First-principles data

We ran r2SCAN+rVV10 on dichlorobis(cyclopentadienyl)hafnium adsorbed on bare Pt(111) slab (1.07 nm² supercell) (remark: a lower, reacted state exists; its electronic state is in doubt) and found that its molecular adsorption energy (negative if bound) is -1.65 eV.
When the etch step (*O)3SiF + Cl(g) → (*O)2SiClF + *O• (Cl• breaking the Si-O back bond, from the Si side) on α-cristobalite SiO2(101) surface with a coverage of 4.9 F/nm² (1.63 nm² surface cell) is calculated with transition-state theory on rev-vdW-DF2//r2SCAN+rVV10 (remark: r2SCAN+rVV10 missed its lab check on barriers; a lower path may exist; semilocal DFT tends to lower or remove radicals' barriers), the log10 of the rate constant of crossing the barrier in s⁻¹ (from the adsorbed state, 25 °C) is -7.0 and the log10 of the rate constant of crossing the barrier in s⁻¹ (from the adsorbed state, 250 °C) is 1.4.
When a free pair of neutral beryllium and carbon atoms (lowest-energy spin-unrestricted solution found) is calculated with scalar-relativistic r2SCAN, the expectation value of S² (1.2 Å apart) is 2.01, the expectation value of S² (1.3 Å apart) is 6.00 and the expectation value of S² (1.4 Å apart) is 6.00.
We ran ωB97M-V/C-PCM//B3LYP-D4 on the breaking of the Si-O bond in Si(OH)3-OB(OH)3⁻ (a model cluster for borosilicate glass) by OH⁻ in aqueous solution (associative alternative to the lowest reaction path identified, at 1 M etchant with 3 more explicit waters) (remark: this method missed its lab check; continuum solvation is poor at so high a charge) and found that its Gibbs energy barrier at 25 °C (largest rise from the reactants or any minimum reached first) is 61.8 kJ/mol.
When the aqueous-phase F⁻ attack that cleaves the Si–N bond of the SiN_x model cluster Si(NH2)3-N(SiH3)2 (3 additional explicit H₂O, etchant at 1 mol L⁻¹, associative reaction path) is calculated with PBE0-D3(BJ)/SMD//B3LYP-D4 (remark: this method missed its lab check), the Gibbs energy of the reactant complex relative to the separated reactants (25 °C) is 23.0 kJ/mol, the Gibbs energy of the first transition state relative to the separated reactants (Si-F forms, 25 °C) is 60.3 kJ/mol, the Gibbs energy of the intermediate relative to the separated reactants (adduct, 25 °C) is 46.9 kJ/mol, the Gibbs energy of the second transition state relative to the separated reactants (Si-N breaks, 25 °C) is 83.8 kJ/mol and the Gibbs energy of the product complex relative to the separated reactants (25 °C) is 16.0 kJ/mol.
When solid Mo(dmamp)2(NtBu)2 (molecular crystal, space group P-1, 2 formula units per primitive cell, hypothetical packing copied from the W analogue) is calculated with r2SCAN-D4//rev-vdW-DF2 (remark: the same calculation in rev-vdW-DF2 missed its lab check on differences between like compounds), the static sublimation energy (no vibrations) is 112.7 kJ/mol, the sublimation enthalpy at 298 K (estimated as the static energy minus 2RT) is 107.8 kJ/mol and the D4 dispersion part of the static sublimation energy is 84.7 kJ/mol.
We ran r2SCAN + SOC on LaI [P63/mmc] (r2SCAN structure) (remark: the structure isn't fully relaxed; without dispersion, so weakly bound layers or chains may lie too far apart) and found that its product ρλ of resistivity and mean free path (constant mean free path, along a) is 26.5 ×10⁻¹⁶ Ω m², its product ρλ of resistivity and mean free path (constant mean free path, along c) is 104 ×10⁻¹⁶ Ω m² and its product ρλ of resistivity and mean free path (constant mean free path, from the conductivity's mean over directions) is 35.3 ×10⁻¹⁶ Ω m².
When the Si_Hf-Cu_i complex in monoclinic HfO2 [P21/c, No. 14] (charge -1, C1 symmetry, local vibrational mode: the 2nd highest of 2, mainly a stretch of O-Si) is calculated with HSE06 at r2SCAN's lattice (remark: its lab check passed, but had no case like this; may lie within the host's longitudinal optical band), the harmonic wavenumber is 838 cm-1.
We ran LAK on r2SCAN geometries on an O atom (bonded to 2 In and 3 Zn; to 1 In and 3 Zn without the defect; 3.28 Å from the defect) at interstitial H (charge -1; as a hydroxyl; nearest metals Zn at 2.4 Å, Zn at 2.5 Å, Ga at 2.5 Å, Ga at 2.5 Å and In at 2.8 Å) in InGaZnO4 (amorphous) (remark: such values missed their lab check; a learned potential made the glass; metals trap two of the electrons, and in HSE06 such forms are almost never as stable as charge +1) and found that its quadrupole coupling C_Q of ¹⁷O is 2.56 MHz.
We ran r²SCAN on N on O's site in amorphous In-Ga oxide (In:Ga = 1:5) (charge +1, as N bonded to an O, with O bonded to Ga at 1.94 Å, Ga at 1.96 Å, and N bonded to Ga at 1.89 Å, Ga at 1.90 Å) (remark: a learned potential made the glass) and found that its O-N bond length is 1.561 Å, its highest harmonic wavenumber of the defect's atoms, with the host held is 748 cm-1, its Bader charge of that O is -0.94 e and its Bader charge of that N is -0.85 e.
We ran GGA-PBEsol on a 2-atom Cu cluster on Ru(0001), with a full layer of H in fcc hollows (lowest form found, unreacted with the surface) (remark: the same calculation in r2SCAN+rVV10 missed its lab check; rests on an intact structure that is metastable against reacting with the surface) and found that its binding energy per atom against isolated adatoms (positive if bound) is 0.19 eV, its energy to detach one atom as an isolated adatom is 0.38 eV, its energy per atom relative to the bulk metal is 1.07 eV and its binding energy per atom against free atoms (positive if bound) is 3.01 eV.
When lone cobalt atom on a free-standing one-layer 1H-WSe2 membrane with one vacant Se column (two Se atoms missing) is calculated with r2SCAN+rVV10 (remark: this method missed its lab check), the binding energy (at its deepest site, against the free atom, positive if bound) is 3.37 eV, the energy relative to the free atom (at the transition state for passing through) is -1.89 eV, the energy relative to bulk Co (at its deepest site) is 1.52 eV, the energy relative to bulk Co (at the transition state for passing through) is 3.01 eV, the energy relative to an adatom on the pristine sheet (at its deepest site) is -1.66 eV and the energy relative to an adatom on the pristine sheet (at the transition state for passing through) is -0.18 eV.
We ran a collision-limit estimate on r2SCAN-D4//PBE0-D3(BJ) on the gas-phase reaction MoCl5(NiPr2) → MoCl5 + NiPr2 (remark: not checked against measurements; the program warned about an electronic state) and found that its log10 of an upper bound on the high-pressure rate constant in s⁻¹ (200 °C) is 7.4, its log10 of an upper bound on the high-pressure rate constant in s⁻¹ (300 °C) is 9.6 and its log10 of an upper bound on the high-pressure rate constant in s⁻¹ (400 °C) is 11.2.
When an O atom (bonded to 3 In; 2.83 Å from the defect) at an O vacancy (charge +2; the missing O was bonded to 3 In; nearest metals In at 2.3 Å, In at 2.3 Å, In at 2.5 Å, In at 3.1 Å and In at 3.2 Å) in a-InGaZnO (In:Ga:Zn = 10:1:1) is calculated with LAK on r2SCAN geometries (remark: such values missed their lab check; a learned potential made the glass), the quadrupole coupling C_Q of ¹⁷O is 4.50 MHz.
When Zr_Cd in wurtzite CdS [P63mc, No. 186] (under the most favourable growth conditions for the dopant, Δμ_Zr = -2.38 eV and Δμ_Cd = 0 eV relative to the elemental phases) is calculated with r2SCAN+rVV10 with HSE06 band edges + a polaron self-interaction correction (remark: not checked against measurements), the formation energy with Fermi level at valence band top (charge +1) is -0.12 eV.
We ran DD-r2SCAN on Cd_Si in zinc blende Si0.5Ge0.5 (ordered alloy, total magnetic moment 2 μB for q = 0 and 1 μB for q = -1) (remark: the spin is unsure) and found that its transition level above valence band (0/-1) is 0.28 eV and its transition level below conduction band (0/-1) is 0.82 eV.
When an O atom (bonded to 3 In and 1 Zn; 3.54 Å from the defect) at an O vacancy (charge 0; the missing O was bonded to 2 In and 3 Zn; nearest metals Zn at 2.0 Å, In at 2.0 Å, Zn at 2.1 Å, In at 2.2 Å and Zn at 2.5 Å) in amorphous ternary oxide containing indium and zinc in a mole ratio of 1 to 2 is calculated with HSE06 on r2SCAN geometries (remark: such values missed their lab check; a learned potential made the glass; it may ionize in a larger cell), the quadrupole coupling C_Q of ¹⁷O is 2.01 MHz.
When gaseous V(O)Me3⁻ (doublet, anion of: trimethyloxovanadium) is calculated with ωB97X-D3(BJ), the lowest Hirshfeld spin population on one methyl ligand is 0.02 and the highest Hirshfeld spin population on one methyl ligand is 0.03.
We ran LAK on r2SCAN geometries on an O atom (bonded to 3 In and 1 Ga; 2.99 Å from the defect) at an O vacancy (charge +2; the missing O was bonded to 1 In and 2 Ga; nearest metals Ga at 1.8 Å, In at 2.3 Å, Ga at 2.7 Å, Ga at 2.8 Å and In at 3.2 Å) in amorphous ternary oxide containing indium and gallium in a mole ratio of 1 to 1 (remark: such values missed their lab check; a learned potential made the glass; includes a lasting rearrangement of the glass) and found that its quadrupole coupling C_Q of ¹⁷O is 2.02 MHz.
When an O vacancy holding two H (charge +1; as two H on metals; the missing O was bonded to 2 In and 2 Zn; nearest metals Zn at 1.8 Å, Zn at 2.4 Å, In at 2.5 Å, In at 2.6 Å and Zn at 2.7 Å) in amorphous ternary oxide containing indium and zinc in a mole ratio of 1 to 3 is calculated with HSE06 on r2SCAN geometries (remark: not checked against measurements; a learned potential made the glass; the structure isn't a minimum in HSE06; this form is never the stable one in HSE06), the standard deviation of the whole ESR pattern from In, Ga and H hyperfine splittings is 19.7 mT, the standard deviation of the whole ESR pattern from In, Ga and H hyperfine splittings (without the nucleus that adds most) is 12.8 mT and the participation ratio of the spin (as a share of a cell of about 150 atoms) is 0.061.
We ran rev-vdW-DF2 on Sn in place of one Si atom 1.4 Å below the Si-terminated MnP-type RhSi(011) surface (axes b < a < c, Sn relaxes off the site) (remark: this method missed its lab check on pure metals) and found that its substitution energy (Sn taken from solid α-Sn, Si returned to solid Si) is 1.38 eV and its segregation energy (from the like site 4.2 Å deep, negative if this site is favored) is -0.15 eV.
When the ionizing electron–In(OH) collision yielding OH⁺ + In + 2e in the gas phase is calculated with CCSD(T)//ωB97X-D3(BJ) (remark: not checked against measurements), the thermochemical threshold energy at 0 K is 16.97 eV.
When Nb_In in zinc blende InP [F-43m, No. 216] (neutral charge state, spin moment 2 μ_B, defect density 1×10²⁰ cm⁻³) is calculated with r2SCAN + T-matrix and Boltzmann transport (remark: this method missed its lab check; leaves out scattering by the defect's spin or reorientation), the lattice thermal conductivity at 200 K is 57.9 W/(m K), the lattice thermal conductivity at 400 K is 29.9 W/(m K) and the lattice thermal conductivity at 600 K is 19.0 W/(m K).
When wurtzite AlN with 12.5% Be and 12.5% Si on the cation sublattice (fully relaxed, single Al36Be6Si6N48 SQS, single domain) is calculated with r2SCAN+rVV10, the clamped-ion piezoelectric constant e33 is -0.46 C/m², the internal-strain part of the piezoelectric constant e33 is 1.72 C/m² and the clamped-ion elastic constant C33 is 497 GPa.
We ran scalar-relativistic r2SCAN on an isolated pair of neutral P and Pd atoms (lowest electronic state found) and found that its highest occupied orbital energy (0.25 Å apart) is -7.23 eV, its highest occupied orbital energy (0.3 Å apart) is -6.09 eV, its highest occupied orbital energy (0.35 Å apart) is -6.55 eV, its highest occupied orbital energy (0.4 Å apart) is -6.29 eV, its highest occupied orbital energy (0.45 Å apart) is -6.23 eV and its highest occupied orbital energy (0.5 Å apart) is -6.44 eV.
We ran B2GP-PLYP-D3(BJ)//ωB97X-D3(BJ) on the gas-phase dissociative ionization e⁻ + ClNO → NO + Cl⁺ + 2 e⁻ (remark: not checked against measurements) and found that its thermochemical threshold energy at 0 K is 14.36 eV.
When an O atom (bonded to 2 In and 2 Zn; 3.02 Å from the defect) at an O vacancy (charge +2; the missing O was bonded to 3 In and 1 Zn; nearest metals In at 2.4 Å, In at 2.5 Å, Zn at 2.7 Å, In at 2.9 Å and Zn at 3.1 Å) in a-InGaZnO (In:Ga:Zn = 5:1:6) is calculated with r²SCAN (remark: not checked against measurements; a learned potential made the glass; without the cell's charged background, about 0.2 eV higher per unit of positive charge; with the core hole its sign may differ), the initial-state O 1s binding-energy shift (relative to its element's mean in the defect-free film) is 0.08 eV and the initial-state O 1s binding-energy shift (relative to the same atom without the defect) is 0.27 eV.
We ran PBEsol (partly with r2SCAN force constants) + T-matrix and Boltzmann transport on Na_Al in alpha-Al2O3 (direction-averaged, defect charge -2, carrier-phonon scattering not included) (remark: the same calculation in r2SCAN missed its lab check on dopants that give free carriers; the defect's scattering is probably a little low) and found that its lattice thermal conductivity at 300 K (1e17 defects/cm³) is 36.5 W/(m K), its lattice thermal conductivity at 300 K (1e18 defects/cm³) is 36.4 W/(m K), its lattice thermal conductivity at 300 K (1e19 defects/cm³) is 35.8 W/(m K), its lattice thermal conductivity at 300 K (1e20 defects/cm³) is 31.4 W/(m K) and its lattice thermal conductivity at 300 K (1e21 defects/cm³) is 19.5 W/(m K).
We ran r2SCAN on r2SCAN+rVV10 geometries on a C atom (in C5H7O; bonded to H and 2 C) of reacted acetylacetone (enol) (split into C5H7O (on Ta) and OH (on Ta)) on bare cubic TaN(100), distorted (coverage 0.65 per nm²) (remark: the thin slab distorts; the surface is metastable, as it has a lower form; other products may be lower) and found that its Bader charge of C (ground state) is -0.04 e, its Bader charge of C (with the core hole, counting its charge) is -1.24 e and its adsorbate's gain of Bader electrons with the core hole (which overstates the charge transfer) is 0.88.
We ran ωB97M-V//ωB97X-D3(BJ) on the gas-phase dissociation HfCp2H → HfCpH + Cp (remark: not checked against measurements; a ground state's spin is unsure; spin-contaminated; a structure keeps a stray imaginary mode) and found that its bond dissociation energy at 0 K is 4.86 eV.
When the reaction MoH2(Cp)* → MoH2* + (Cp)* on Si-terminated tetragonal MoSi2(112) is calculated with harmonic transition-state theory on RPBE//rev-vdW-DF2 (remark: the surface itself rearranges; a much lower path may exist; the saddle is mainly another motion than the bond's breaking), the log10 of the backward rate constant in s⁻¹ (300 °C, per site at unit coverages) is 6.1.
When an In atom (bonded to 6 O at 2.15 to 2.27 Å) in a-InGaZnO (In:Ga:Zn = 4:1:1) (quenched, defect-free, sample ID 3) is calculated with r²SCAN (remark: such values missed their lab check, which had only other elements; a learned potential made the glass), the quadrupole coupling C_Q of ¹¹⁵In is 163 MHz and the field-gradient asymmetry η is 0.45.